{"compound": "Fm-3m TiN(100) on F-43m GaN(100)", "measured": "TiN on GaN: Schottky barrier for electrons 0.46 eV (single crystal, (0001) face, 273 K, n-type, sputtered contact film also contains alpha-Ti, current-voltage)", "method": "r2SCAN+rVV10 with HSE06 band edges", "remark": "this method failed a lab check: a barrier's change between two metals on one substrate", "electron barrier height [eV]": 1.22, "hole barrier height [eV]": 1.78}
{"compound": "Er2RuIr", "space_group": "Fm-3m", "system": "(111) surface", "method": "r²SCAN", "work function [eV]": 3.50}
{"compound": "tetragonal CoGa3(100)/zinc-blende ZnTe(110) interface, fit 2", "method": "r2SCAN+rVV10 with HSE06 band edges", "remark": "this method failed a lab check: a barrier's change between two metals on one substrate", "electron barrier height [eV]": 1.26, "hole barrier height [eV]": 0.778}
{"compound": "cubic KMgF3(110) deposited on pyrochlore La2Zr2O7(110)", "method": "r2SCAN+rVV10", "W_sep [J/m2]": 0.727, "shortest distance across the interface [Å]": 2.10, "interfacial dipole shift [eV]": 0.560}
{"compound": "hexagonal TaS2(0001) deposited on cubic ZrN(100)", "method": "r2SCAN+rVV10", "W_sep [J/m2]": 2.02, "shortest distance across the interface [Å]": 2.63, "contact potential difference Φ(TaS2) − Φ(ZrN) [eV]": 3.94}
{"compound": "cubic Ba3SnO(100) deposited on rock-salt KF(100)", "method": "r2SCAN+rVV10", "remark": "this method failed a lab check: work of separation", "W_sep [J/m2]": 0.467}
{"compound": "Ti2NiTe4", "space_group": "C2/m, No. 12", "method": "r²SCAN", "modulus of rigidity (G) [GPa]": 35, "Young's modulus [GPa]": 85}
{"compound": "cubic Ca(111) deposited on β-MoTe2(001)", "method": "r2SCAN+rVV10", "W_sep [J/m2]": 1.34, "shortest distance across the interface [Å]": 3.05, "contact potential difference Φ(Ca) − Φ(MoTe2) [eV]": -1.58}
{"compound": "β-Mo2N(001) deposited on TiO2(100) (P4_2/mnm)", "method": "r2SCAN+rVV10", "remark": "this method failed a lab check: work of separation", "W_sep [J/m2]": 1.82}
{"compound": "cubic CaO(100) deposited on orthorhombic InPO4(010)", "method": "r2SCAN+rVV10", "W_sep [J/m2]": 0.587, "shortest distance across the interface [Å]": 2.29, "interfacial dipole shift [eV]": -2.35}
{"compound": "Ti4La3O12", "space_group": "R32, No. 155", "method": "r²SCAN", "remark": "the magnetic order is undecided", "maximum atomic magnetic moment μ_max [μB]": 0.20, "saturation magnetisation μ_0M_s [T]": 0.00, "magnitude of the spin polarization at the Fermi level [%]": 0.00, "energy advantage of parallel spin alignment over the best alternative arrangement [meV per magnetic atom]": -4}
{"compound": "cubic K2PtCl6(111)/cubic Tl2PtCl6(111) heterojunction", "method": "r2SCAN+rVV10 with HSE06 band edges", "valence band offset Ev(K2PtCl6) − Ev(Tl2PtCl6) [eV]": -0.333, "conduction band offset Ec(K2PtCl6) − Ec(Tl2PtCl6) [eV]": 0.0312}